Formula & System & Functional & Remark & ΔG at 25 °C from the lower to the upper of the two points defining the ωB97M-V barrier [kJ/mol] \\
\hline
breaking of the Ge-H bond by aqueous HF2⁻ in germanium modeled as the cluster GeH(GeH3)2-H & extra explicit H2O: 2, etchant: 1 mol/L, pathway: direct, no adduct & B3LYP-D4/C-PCM & this method missed its lab check; ωB97M-V's barriers for Ge and SiGe are far above those from measured etch rates & 133.2 \\
neutral Si–N hydrolysis of Si(OH)3-NH2 (Si3N4 cluster model) in water & microsolvated by 3 additional waters, in pure water, associative channel & B3LYP-D4/C-PCM & this method missed its lab check; ωB97M-V's Si-N barriers are far below those from measured etch rates & 51.8 \\
silicon–chlorine bond scission in SiCl2(OH)-Cl on reaction with HF2⁻ under aqueous conditions & associative pathway, 3 additional explicit waters, etchant concentration 1 mol/L & B3LYP-D4/C-PCM & this method missed its lab check & 40.5 \\
H3PO4 attack on a Si(CH3)(NH2)2-NHSiH3 cluster representing SiCN with Si–N bond rupture in aqueous medium & associative pathway, 3 additional explicit waters, etchant concentration 1 mol/L & B3LYP-D4/C-PCM & this method missed its lab check; probably overstates the barrier, as another protonated group would leave first; ωB97M-V's Si-N barriers are far below those from measured etch rates & 46.1 \\
aqueous Ge–Ge bond scission in the Ge model cluster GeH2(GeH3)–GeH3 by HF & extra explicit H2O: 3, etchant: 1 mol/L, pathway: direct, no adduct & B3LYP-D4/C-PCM & this method missed its lab check; ωB97M-V's barriers for Ge and SiGe are far above those from measured etch rates & 166.5 \\
aqueous cleavage of the Zn-O bond of Zn(OH)(H2O)2-OZn(OH)(H2O)2 (a cluster model of an oxide of In, Ga, Zn or Sn, such as IGZO or ITO) by NH2OH (by its O) & plus 3 explicit H2O, etchant conc. 1 M, route beginning with attachment of the incoming group to the metal & B3LYP-D4/C-PCM & this method missed its lab check; the metal has fewer neighbors than in many solids, so may react far more easily than its film; the metal may hold too few waters; ωB97M-V's barriers on metals are below measured ones; forms with a further bridge, which can be much lower, were left out & 47.0 \\
breaking of the Ge-H bond by aqueous OH⁻ in germanium modeled as the cluster GeH(GeH3)2-H & extra explicit H2O: 3, etchant: 1 mol/L, pathway: direct, no adduct & B3LYP-D4/C-PCM & this method missed its lab check; rough, as its top isn't a saddle; ωB97M-V's barriers for Ge and SiGe are far above those from measured etch rates & 138.6 \\
Si-O bond breaking (Zr silicate cluster: Si(OH)3-OZr(OH)3, etchant: HF, solvent: water) & associative pathway, 3 additional explicit waters, etchant concentration 1 mol/L & B3LYP-D4/C-PCM & this method missed its lab check; the metal has fewer neighbors than in many solids, so may react far more easily than its film; the metal may hold too few waters; forms with a further bridge, which can be much lower, were left out & 80.8 \\
reaction of the OH⁻ anion with GeH2(SiH3)–SiH3 (model compound for SiGe) that cleaves the Ge–Si linkage in water & extra explicit H2O: 3, etchant: 1 mol/L, pathway: direct, no adduct & B3LYP-D4/C-PCM & this method missed its lab check; ωB97M-V's barriers for Ge and SiGe are far above those from measured etch rates & 122.4 \\
aqueous cleavage of the Ga-N bond of Ga(OH)2(H2O)-NHGa(OH)2(H2O) (a cluster model of GaN) by oxalic acid & plus 3 explicit H2O, etchant conc. 1 M, route beginning with attachment of the incoming group to the metal & B3LYP-D4/C-PCM & this method missed its lab check; rough, as its top isn't a saddle; the metal has fewer neighbors than in many solids, so may react far more easily than its film; the metal may hold too few waters; ωB97M-V's barriers on metals are below measured ones; forms with a further bridge, which can be much lower, were left out & 74.2 \\
aqueous-phase Ge–F bond cleavage in [GeF4-F]⁻ by H2O with assistance from HF & associative pathway, 3 additional explicit waters, etchant concentration 1 mol/L & B3LYP-D4/C-PCM & this method missed its lab check & 59.5 \\
the aqueous oxidation of the Si-C bond of Si(OSiH3)3-CH3 (a cluster model of a low-k organosilicate) by H2SO5 & 3 further explicit waters, etchant at 1 mol/L, its parts already together, multistep oxidation & B3LYP-D4/C-PCM & this method missed its lab check & 152.9 \\
breaking of the Ge-H bond by aqueous HF2⁻ in germanium modeled as the cluster Ge(GeH3)2(OH)-H & associative pathway, 3 additional explicit waters, etchant concentration 1 mol/L & B3LYP-D4/C-PCM & this method missed its lab check; ωB97M-V's barriers for Ge and SiGe are far above those from measured etch rates & 121.9 \\
HF attack on an InCl2(H2O)-AsH2 cluster representing InAs with In–As bond rupture in aqueous medium & plus 3 explicit H2O, etchant conc. 1 M, route beginning with attachment of the incoming group to the metal & B3LYP-D4/C-PCM & this method missed its lab check; the metal has fewer neighbors than in many solids, so may react far more easily than its film; the metal may hold too few waters; ωB97M-V's barriers on metals are below measured ones & 58.9 \\
reaction of H3O⁺(aq) with the AlSb model cluster Al(OH)2(H2O)-SbH2 that hydrolyzes the Al–Sb bond & with 3 extra water molecules treated explicitly, 1 mol L⁻¹ etchant, via hydrolysis & B3LYP-D4/C-PCM & this method missed its lab check; the metal has fewer neighbors than in many solids, so may react far more easily than its film; the metal may hold too few waters; ωB97M-V's barriers on metals are below measured ones & 52.1 \\
the aqueous cleavage of the Si-O bond of SiF-O at a corner of the cage Si4O6, whose other corners bear H (a cluster model of SiO2) by HF2⁻ & 3 further explicit waters, etchant at 1 mol/L, associative path & B3LYP-D4/C-PCM & this method missed its lab check & 28.0 \\